We ran ωB97M-V/SMD//B3LYP-D4 on Ge-O bond breaking by HF2⁻(aq) in GeO2 modeled as a Ge(OH)3-OGe(OH)3 cluster (1 further explicit water, etchant at 1 mol/L, associative path) (remark: this method missed its lab check; with so few waters the barrier may be far off) and found that its free energy of activation ΔG_act (25 °C, max. rise from reactants or any prior minimum) is 21.8 kJ mol⁻¹, its log₁₀(k_TST/s⁻¹) per bond (25 °C, [etchant] = 1 M) is 9.0 and its log10 of the dilute-limit bimolecular TST rate constant per bond in M⁻¹ s⁻¹ at 25 °C is 9.6.
We ran LAK + Landauer transport on Mg at the Σ5 (001) twist grain boundary in fcc Ir (substituting for Ir, 1.35 solute atoms per nm²) (remark: the same calculation in r2SCAN missed its lab check on pure metals' clean boundaries; may not be converged) and found that its added area-specific resistance vs. the undoped boundary is 0.11 fΩ m², its RA is 0.733 fΩ m², its mean electron reflection probability is 59.4 % and its areal Landauer conductance is 0.8096 ×10¹⁵ S/m².
When Be on Al's site in α-Al2O3 (R-3c) (charge -1, C3 symmetry, atom: the defect's Be, with 3 O as neighbours) is calculated with HSE06 at r2SCAN's lattice, the highest local vibrational mode (LVM) frequency with only this atom allowed to move is 715 cm^-1.
When the reaction Si3H8(g) + H* → SiH3* + Si2H6(g) (exchange with a surface group; the molecule's Si atom gives one of its own H atoms to the leaving group, and takes the surface's) at a surface Si atom on H-covered Si(110) (1.25 nm² cell) is calculated with ωB97M-V//r2SCAN+rVV10 with a CCSD(T) cluster correction (remark: not checked against measurements), the kinetic barrier, largest minimum-to-TS energy rise is 1.94 eV and the reverse activation barrier, largest minimum-to-saddle rise is 1.96 eV.
We ran DFT-HSE06 on Si at the B position next to a N-site vacancy (Si_B–V_N) in c-boron nitride (charge 0, spin 1, about C3v symmetry, nucleus: N with 4 B at 1.54 to 1.57 Å, 2.8 Å from the atom with the most spin, mean of 6 alike) and found that its principal component of A(¹⁴N) with the smallest absolute value is 4.41 MHz, its principal component of A(¹⁴N) with the second-largest magnitude is 4.62 MHz, its ¹⁴N HFC tensor principal value of greatest magnitude is 8.10 MHz and its core spin-polarisation contribution to the ¹⁴N Fermi contact term is -0.91 MHz.
When Sr at the Hf position next to Li at an interstitial site (Sr_Hf–Li_i) in monoclinic hafnium(IV) oxide (charge 0, spin 1/2, about C1 symmetry, nucleus: Hf with 7 O at 2.02 to 2.21 Å, 2.2 Å from the atom with the most spin) is calculated with PBEsol on HSE06 geometries (remark: this charge is never the stable one), the ∫(ρ↑ − ρ↓) dV over the atom's Voronoi cell is -0.003 electrons.
We ran r2SCAN+rVV10 on an isolated slab with 4 metal-atom layers built from bulk non-polar Pbcn Hf0.5Zr0.5O2 in the (110) orientation (indexed on a 5.0 × 5.7 × 5.2 Å cell, Hf and Zr in alternate planes, with 2 H2O taken up on each face per 39 Å² cell) (remark: not checked against measurements) and found that its ⟨dM–O⟩ for surface μ_3-O is 2.10 Å, its average Bader charge on surface O atoms bonded to 3 cations is -1.33 e, its average M–OH bond length for surface OH coordinated to 1 cation is 2.00 Å, its average Bader charge on surface OH species coordinated to 1 metal atom is -0.66 e, its mean cation–OH bond distance for 2-fold coordinated OH at the surface is 2.16 Å and its mean QTAIM charge of surface OH with 2 nearest-neighbour cations is -0.70 e.
We ran r2SCAN+rVV10 on an isolated Sn adatom on single-layer WS2 (remark: this method missed its lab check on metal adatoms) and found that its adsorption energy relative to the free atom (negative = bound) is -1.013 eV.